Ni₇Si in P6̄m2 was studied in GGA-PBEsol, where its net magnetic moment equals 0.3 μB per atom. Within GGA-PBEsol, ReMoPBi₃ in Cm is found to have a mean distance from the Bi site to its first shell of neighbours of 3.034 Å.